When O_P–S_P in zinc blende indium phosphide (charge +1, spin 1/2, about Cs symmetry, nucleus: In with 4 P at 2.55 to 2.58 Å, 7.05 Å from the atom with the most spin, mean of 2 alike) is calculated with DFT-HSE06 (remark: this charge is never the stable one; the isotropic part lacks core polarization), the ¹¹⁵In HFC tensor principal value closest to zero is 65.2 MHz, the indium-115 hyperfine tensor eigenvalue with the second-largest absolute value is 66.0 MHz and the ¹¹⁵In hyperfine A-tensor eigenvalue with the largest absolute value is 73.5 MHz. When Hf_In–Zn_In in bixbyite indium oxide (Ia-3, no. 206) (charge +1, spin 1/2, on the In site with 6 O at a mean 2.19 Å and the In site with 6 O at a mean 2.19 Å, about C1 symmetry, nucleus: In with 6 O at 2.12 to 2.43 Å, 2.43 Å from the atom with the most spin) is calculated with DFT-HSE06 (remark: a lower, rearranged state exists; the isotropic part lacks core polarization), the ¹¹⁵In HFC tensor principal value closest to zero is -178 MHz, the indium-115 hyperfine tensor eigenvalue with the second-largest absolute value is -183 MHz and the ¹¹⁵In hyperfine A-tensor eigenvalue with the largest absolute value is -185 MHz.